| Crystal | Symmetry | Case | Functional | net spin moment [Bohr magnetons per atom] |
|---|---|---|---|---|
| Cr$_{2}$PAs | P-6m2 | under 4.5 GPa | DFT-PBEsol | 0.99 |
| Sc$_{2}$NiGa$_{8}$ | P4/mmm | - | DFT-PBE | 0.00 |